Calculated properties

crystal & space group & case & method & remark & result & measured \\
\hline
Ca5Mg4Al & No. 123 & (101) facet, 7.6 Å thick & DFT-LDA & doubtful: it includes the strain energy of another functional's geometry & surface energy σ 0.81 J m⁻² & - \\
V3W3Mo & P-1 & - & DFT (r2SCAN) & - & unit-cell parameter a 5.143 Å; unit cell dimension b 6.706 Å; c-axis lattice parameter 6.711 Å & - \\
ordered Zr0.6Ti0.4S2 & No. 2 & substitutional nitrogen on the sulfur site (site 3 of 5), 1/20 substitution & r²SCAN+D3(BJ) & - & energy of substitution 1.68 eV & - \\
Co2PtNi & No. 123 & - & hybrid DFT (HSE06) & - & maximum atom-resolved spin moment 2.216 μB & - \\
β-lead dioxide & - & (100) facet, 5.0 Å thick & hybrid DFT (HSE06) & - & calculated band gap E_g 1.87 eV & bulk PbO2 (β, P42/mnm): optical gap 1.7 eV \\
ordered Cd0.8Zn0.2S & No. 44 & (100) facet, 4.0 Å thick & hybrid DFT (HSE06) & - & surface energy σ 0.32 J m⁻² & - \\
SrMg2InSn & No. 107 & - & DFT (r2SCAN) & - & DOS within ~0.4 eV of E_F 0.252 states/eV per atom & - \\
Ta2WMoN4 & No. 156 & neutral tantalum on the molybdenum site, 32-atom simulation cell, with respect to the elemental phases & r²SCAN+rVV10 & doubtful: it includes the strain energy of another functional's geometry & formation energy E_f -1.40 eV & - \\
Au2AgInSb & No. 156 & - & DFT (PBEsol) & - & lowest optical phonon frequency at Γ (imaginary shown as negative) 59.10 1/cm & - \\
Cd6SSeTe4 & P3m1 & neutral Cd vacancy (site 6 of 6), 36-atom cell & r²SCAN+D3(BJ)-ATM & doubtful: the moment doesn't fit the electron count, so bands are partly filled on this k-mesh & total magnetization of the cell 1.109 μB; maximum atom-resolved spin moment 0.196 μB & - \\
Ti5MnRh4 & No. 123 & (101) facet, 8.7 Å thick & DFT (PBEsol) & - & work function Φ 3.82 eV & - \\
Nb2Rh & No. 140 & - & SevenNet-0 (machine-learned potential) & - & average volume per atom 17.2 Å³/atom & - \\
CuAl5 & No. 123 & - & hybrid DFT (HSE06) & - & DOS within ~0.4 eV of E_F 0.296 states/eV per atom & - \\
MgPtNiAl & No. 216 & neutral platinum vacancy, calculated in a cell of 32 atoms & v2-sregTM & - & DOS within ~0.4 eV of E_F 0.449 states/eV per atom & - \\
Nb3Ir4Zn & P4/mmm & (110) surface, 10.1 Å film & DFT (r2SCAN) & - & calculated band gap E_g 0.00 eV & - \\
Re4Al11 & No. 2 & substitutional germanium on the aluminum site (site 2 of 6), 4.55% Ge substitution & DFT (PBEsol) & - & DOS within ~0.4 eV of E_F 0.200 states/eV per atom & - \\
La2IrPd & No. 225 & (110) facet, 10.1 Å thick & SOGGA & doubtful: it includes the strain energy of another functional's geometry & surface energy σ 0.88 J m⁻² & - \\
SrMg5Se2S4 & C2 & - & hybrid DFT (HSE06) & - & D_calc 3.415 g/cm3; mean NN distance 2.613 Å; unit-cell parameter a 6.651 Å; unit cell dimension b 11.56 Å; c-axis lattice parameter 6.639 Å; angle β between the conventional lattice vectors a and c 109.3 ° & - \\
beta-silicon nitride & - & substitutional lead on the silicon site, 16.7% Pb substitution & hybrid DFT (HSE06) & - & calculated widest band gap in the vicinity of the Fermi level 3.119 eV; calculated energy gap between occupied and unoccupied states 3.119 eV & undoped Si3N4 (amorphous): band gap 5.0 eV (stoichiometric) \\
Rh6In3B2Sn2 & No. 189 & neutral rhodium vacancy, calculated in a cell of 26 atoms & r²SCAN+SOC & - & DOS within ~0.4 eV of E_F 0.348 states/eV per atom & - \\
CaVO3 & - & (100)-oriented film, thickness ≈ 8 Å, Se substituted for the outermost O & DFT (PBEsol) & - & mean NN distance 1.995 Å; thickness t measured between outermost atomic centres 8.992 Å; nearest-neighbor distance between a substituted site and the rest of the film 2.311 Å & - \\
Rb2PdBrCl2I & No. 38 & - & hybrid DFT (HSE06) & - & Debye temperature from elastic wave velocities 127.8 K & - \\
Mg3MoN4 & No. 12 & (100) facet, 9.0 Å thick & DFT (r2SCAN) & - & electron affinity (EA) 2.38 eV & - \\
Sc2Al3Ge2 & C2/m & - & DFT (PBEsol) & - & formation energy from the elements -0.54 eV atom⁻¹ & - \\
PdNiAuIn2 & No. 156 & (11-20) facet, 4.3 Å thick & hybrid DFT (HSE06) & - & calculated band gap E_g 0.00 eV & - \\
BaI2O6 & No. 15 & (110) facet, 12.3 Å thick & DFT (r2SCAN) & - & electron affinity (EA) 2.46 eV & - \\
LiZnCl3 & No. 36 & two-dimensional structure, 1 monolayer & DFT-LDA & - & VBM depth below vacuum 7.96 eV & - \\
Ti5Si3 (pentatitanium trisilicide) & No. 193 & substitutional cobalt on the silicon site, 1/12 substitution & MACE-MPA-0 (machine-learned potential) & - & energy of substitution 1.65 eV & - \\
Sc4NiCu2Ga & No. 166 & (11-20) facet, 11.4 Å thick & DFT-LDA & - & work function Φ 3.80 eV & - \\
MgZn2O3 & P-3m1 & - & DFT (r2SCAN) & - & unit-cell parameter a 3.008 Å; c-axis lattice parameter 7.350 Å & - \\
ZrIrGa2 & No. 63 & - & DFT (r2SCAN) & - & average volume per atom 16.6 Å³/atom & - \\
CdTe (cadmium telluride) & No. 61 & (001) facet, 8.0 Å thick & hybrid DFT (HSE06) & - & surface energy σ 0.23 J m⁻² & - \\